First-principles data

NbRhCo₂ [P4/mmm], Fe dopant on a Rh site, site fraction 1/8 / r2SCAN+rVV10 / substitutional energy -0.2 eV
La2Te3MoO12 [Pnma], Sb substituting for Te (6-fold site), 1 in 12 / AM05 (remark: doubtful: it includes the strain energy of another functional's geometry) / substitutional energy 0.4 eV
SnGeTe₃, In dopant on a Ge site in a sheet, site fraction 1/6 / DFT-r2SCAN / substitutional energy -0.2 eV
Hf₂ZrSnSe₈ [P2/m], Sb dopant on a Se site (site 3 of 4), site fraction 1/16 / SevenNet-l3i5+D3(BJ) (machine-learned potential) / substitutional energy 1.3 eV
HfNb₂Mo [P4/mmm], Cr dopant on a Nb site, site fraction 1/16 / DFT-r2SCAN / substitutional energy 1.0 eV
CuPN₂ [I4̄2d], Se dopant on a N site, site fraction 1/20 / DFT-HSE06 / substitutional energy 4.3 eV
GeSiO₄ [I4̄], Ga dopant on a Ge site, site fraction 1/5 / SevenNet-0 (machine-learned potential) / substitutional energy 1.4 eV
HgZnSSe [Cm], Te dopant on a S site (next to 1 Hg and 3 Zn), site fraction 1/9 / r2SCAN+SOC (remark: doubtful: it includes the strain energy of another functional's geometry) / substitutional energy 0.4 eV
orthorhombic perovskite zinc metagermanate, Ag dopant on a Ge site, site fraction 1/8 / DFT (LDA) (remark: doubtful: it includes the strain energy of another functional's geometry) / substitutional energy 6.4 eV
BaZn₆Si₂ [P4/mmm], Cd dopant on a Zn site (12-fold site), site fraction 1/24 / DFT-PBEsol / substitutional energy 0.0 eV
KTlTe₅ [Cm], Pb dopant on a Tl site, site fraction 1/4 / DFT-HSE06 / substitutional energy 0.2 eV
MgZnSn [Cmc2₁], Ga dopant on a Zn site, site fraction 1/8 / DFT-HSE06 / substitutional energy 0.2 eV